Compound & Space group & Case & Functional & Calculated direct band gap [eV] \\
\hline
tetragonal TiZr3O8 & #121 & +2% isotropic strain within the (110) plane & GW (G0W0@PBE) & 5.206 \\